First-principles data

* alpha-gallium oxide [R-3c], phosphorus replacing oxygen, -1 charge state, 1 × 10²⁰ defects per cm³, excluding scattering by free carriers, isotropic average: PBEsol (partly with r2SCAN force constants) + T-matrix and Boltzmann transport (remark: the same calculation in r2SCAN missed its lab check on dopants that give free carriers; the defect's scattering is probably a little low) lattice thermal conductivity at 200 K 18.3 W/(m K), lattice thermal conductivity at 400 K 9.21 W/(m K), lattice thermal conductivity at 600 K 6.35 W/(m K)